Within r²SCAN-D4//ωB97X-D3(BJ), the gas-phase dissociative electron attachment e⁻ + In(MeCp)Me → InMe + MeCp⁻ (remark: not checked against measurements) is found to have a thermochemical threshold at 0 K of -0.32 eV.

Y adatom on free-standing monolayer InSe was studied in rev-vdW-DF2 (remark: the same atoms are lower as another defect; not checked against measurements), where its ΔH_f for q = 0 with hcp Y as the reservoir equals 0.65 eV.

Within CCSD(T)//ωB97X-D3(BJ), the gas-phase dissociative ionization e⁻ + SiH(NHtBu) → SiH + NHtBu⁺ (rearranged) + 2 e⁻ (remark: not checked against measurements) is found to have a thermochemical threshold at 0 K of 9.38 eV.

near-interface V_O in a HfO2/SiO2/Si(001) heterostructure (0.8 Å into the amorphous SiO2 from interface 3, the second interface of SiO2 with HfO2, total charge +1, reaction: H in the O vacancy → the vacancy + H on a nearby anion) was studied in r²SCAN (remark: one path at one site in one model; the products have a lower arrangement; not checked against measurements), where its barrier height for the reverse reaction equals 0.31 eV and its ΔE = E_final − E_initial equals 1.66 eV.